formula, symmetry, system, method, remark, result
In3AlAsSb3, R3m, -, HISS, -, volume 31.3 A^3/atom
RbScCdF6, P312, -, PET-MAD-S 1.6 (machine-learned potential), without LO-TO splitting, ω_max(Γ) 480 cm-1
MgSnBr6, R-3, -, HISS, -, computed min. direct gap 2.643 eV
AlInTeS5, P1, same cell size and shape as InGaTeS5, DD-RSH-CAM+SOC, -, computed band gap 2.94 eV
SrCa3Ge2O8, Pm, -, MACE-MPA-0 (machine-learned potential), without LO-TO splitting, ω_max(Γ) 618 cm-1
PdPbF6, R-3, "+2% biaxial strain in the (0001) plane, other dimensions held", PET-MAD-S 1.6+D3(BJ) (machine-learned potential), -, strain energy E_s 2.055 meV atom⁻¹; mean in-plane stress σ_∥ (positive = tensile) 0.983 GPa
TaCoRh, C2/m, -, PET-OMat-S (machine-learned potential), -, volume 14.1 A^3/atom
NbW3, P4/mmm, -, HISS, -, compression modulus 306 GPa
YNiAuZn, R3m, +1.5% (0001) biaxial strain, r2SCAN+SOC, -, computed band gap 0.00 eV
PbMg4TeS2Se2, Cm, -, PBEsol, -, longitudinal acoustic velocity (polycrystalline average) 4.459 km s⁻¹; polycrystalline transverse sound velocity 2.546 km s⁻¹; θ_D from the mean sound velocity 300.0 K
Hf2MoIn, P4/mmm, under an applied pressure of 6 GPa, WC, -, volume 18.8 A^3/atom
In3Se2, C2/m, -, HISS, -, mean density of states in a window of roughly ±0.4 eV centred on E_F 0.172 states/eV per atom
Ca5Mg, P4/mmm, -, OFR2, -, volume 37.7 A^3/atom
CaZnSn, P6_3mc, under an applied pressure of 0.5 GPa, r²SCAN, -, computed band gap 0.00 eV
CaCe2ZrO6, R-3, -, MACE-MPA-0 (machine-learned potential), -, second-order elastic constant C44 39.60 GPa; Poisson's ratio (Voigt–Reuss–Hill average) 0.279; longitudinal acoustic velocity (polycrystalline average) 5.242 km s⁻¹; polycrystalline transverse sound velocity 2.903 km s⁻¹; θ_D from the mean sound velocity 386.1 K
ScGaAl2N4, P3m1, -, r2SCAN+D3(BJ)-ATM, -, volume 11.5 A^3/atom
CaZrCo2, P4/mmm, -, HSE12s, doubtful, volume 20.4 A^3/atom
La2CCl, R-3m, -, AM05, -, mean density of states in a window of roughly ±0.2 eV centred on E_F 0.396 states/eV per atom; average Fermi velocity 4.833 10⁵ m/s
CdBr2, P3m1, -, r2SCAN+rVV10, -, volume 28.7 A^3/atom
Ti6AgTe2, P-62m, -, HSE06, -, E_f -0.28 eV atom⁻¹
Sb3GaN2As2, Amm2, -, LDA, -, mean density of states in a window of roughly ±0.2 eV centred on E_F 0.203 states/eV per atom
InGeCrF6, P3, +0.75% strain applied along the [11-20] axis, HSE06, -, net spin moment 0.33 Bohr magnetons per atom
SrHfP2, R-3m, -, MS2, -, volume 22.5 A^3/atom
Cd3Zn2S4Te, R3m, -, r²SCAN, -, volume 24.8 A^3/atom